First-principles data

ZnMgO2 (P3m1) (uniaxial [0001] strain of +0.75%) was studied in PBEsol, where its lattice constant a equals 3.258 Å, its lattice constant c equals 20.70 Å, its density equals 4.248 g/cm³, its mean distance to the nearest neighbour equals 1.974 Å, its shortest distance from Mg to its first shell of neighbours equals 1.963 Å and its longest distance from Mg to its first shell of neighbours equals 1.992 Å.